Co5GeB2 (space group I4/mcm) was studied in r²SCAN (remark: the magnetic order is undecided), where its largest local moment equals 1.43 Bohr magnetons, its saturation magnetisation μ_0M_s equals 0.00 T, its absolute spin polarisation at the Fermi level equals 0.00 % and its energy of the lowest non-ferromagnetic order relative to the ferromagnetic state equals -2 meV per magnetic atom.

Within r2SCAN+D4, CLu<sub>2</sub> (space group R-3m) (remark: the magnetic order is undecided) is found to have a largest local moment of 0.01 Bohr magnetons, a saturation magnetisation μ_0M_s of 0.03 T and an absolute spin polarisation at the Fermi level of 34 %.